First-principles data

Q: What does DFT (PBE) give for B at the Ga position (site 1 of 2) in Al₂GaN₃ [No. 146] (1 in 8)?
A: The lattice constant a is 5.421 Å, the lattice constant c is 15.18 Å, the mean distance from the doped site to its 4 nearest neighbours is 1.668 Å and the change in volume per atom is -2.508 %.

Q: What does DFT (PBEsol) give for ZnMgSi₂O₆ [No. 146]?
A: The lattice constant a is 4.755 Å and the lattice constant c is 13.70 Å.

Task: estimate the DFT (PBE) result for Sn₂Si₃C₄Ge [No. 156].
Answer: lattice constant a 3.441 Å, lattice constant c 14.43 Å, density 4.963 g/cm³, mean distance to the nearest neighbour 2.038 Å and shortest distance between two atoms 1.877 Å

Q: What does DFT (PBEsol) give for Ga2S2Te [I41md]?
A: The lattice constant a is 7.078 Å and the lattice constant c is 10.16 Å.

Q: What does r2SCAN meta-GGA give for K substituting for Rb in RbNaH2 [P4/mmm] (1 in 8)?
A: The lattice constant a is 3.904 Å, the lattice constant c is 5.533 Å, the mean distance from the doped site to its 6 nearest neighbours is 2.691 Å and the change in volume per atom is -1.738 %.

Task: estimate the r2SCAN meta-GGA result for Zn substituting for Al in C15 CaAl2 [Fd-3m] (1 in 16).
Answer: lattice constant a 7.972 Å, mean distance from the doped site to its 6 nearest neighbours 2.799 Å and change in volume per atom -0.510 %

Task: estimate the DFT (PBEsol) result for a substitutional Ag dopant in Pd [No. 225] (3.7% Ag).
Answer: lattice constant a 3.882 Å, mean distance from the doped site to its 12 nearest neighbours 2.751 Å and change in volume per atom 0.311 %

Q: What does DFT (PBE) give for InGaN2 [Cm]?
A: The lattice constant a is 12.49 Å, the lattice constant b is 3.390 Å, the lattice constant c is 5.911 Å, the density is 6.380 g/cm³, the mean distance to the nearest neighbour is 2.024 Å and the β of the conventional cell is 117.8 °.

Task: estimate the PBE+D3(BJ) result for tetragonal SnBaF₄.
Answer: lattice constant a 4.395 Å and lattice constant c 10.88 Å
In the lab, it shows a = 4.344, c = 11.232 Å (tetragonal, powder, precipitated and leached in water, crystallites about 14 by 46 nm, X-ray diffraction).

Q: What does r2SCAN meta-GGA give for AlInN₂ [No. 156]?
A: The lattice constant a is 3.316 Å and the lattice constant c is 10.87 Å.

Q: What does r2SCAN meta-GGA give for Se at the Te position in chalcopyrite GaCuTe₂ (1 in 16)?
A: The lattice constant a is 6.013 Å, the lattice constant c is 11.94 Å, the mean distance from the doped site to its 4 nearest neighbours is 2.469 Å and the change in volume per atom is -1.303 %.

Q: What does DFT (PBEsol) give for Cd at the Hg position in BiHgCa [No. 216] (1 in 8)?
A: The lattice constant a is 7.150 Å, the mean distance from the doped site to its 8 nearest neighbours is 3.108 Å and the change in volume per atom is 0.143 %.

Task: estimate the DFT (PBEsol) result for S at the Cl position in a sheet of LuYCl₆ (1 in 24).
Answer: lattice constant a 6.772 Å, height between the outermost atoms 3.227 Å, mean distance from the doped site to its 2 nearest neighbours 2.670 Å and change in area per atom -0.255 %

Task: estimate the DFT (PBE) result for Y₂GeSiO₇ [No. 8].
Answer: lattice constant a 6.986 Å, lattice constant b 9.153 Å, lattice constant c 4.894 Å, density 4.240 g/cm³, mean distance to the nearest neighbour 1.795 Å and β of the conventional cell 102.2 °

Q: What does DFT (PBEsol) give for As₂O₅ [No. 43]?
A: The lattice constant a is 8.635 Å, the lattice constant b is 17.82 Å and the lattice constant c is 5.698 Å.

Q: What does DFT-LDA give for Sn₂Ni₂ZrHf [No. 160]?
A: The lattice constant a is 4.244 Å and the lattice constant c is 20.80 Å.